Na2MgH4Se2O10 (P-1, #2), cadmium-on-sodium substitution, substituted fraction x = 1/4; r²SCAN; lattice parameter a 5.580 angstrom; lattice constant b 5.841 angstrom; c-axis length 7.304 angstrom; average distance from the impurity site to the 11 nearest atoms 2.659 angstrom; ΔV/V (per-atom volumes) 0.568 %
SrLa2Ag (P4mm, #99); r²SCAN; lattice parameter a 3.851 angstrom; c-axis length 9.463 angstrom; crystallographic density D_x 5.599 g/cm3; mean NN distance 3.391 angstrom; smallest interatomic separation 3.249 angstrom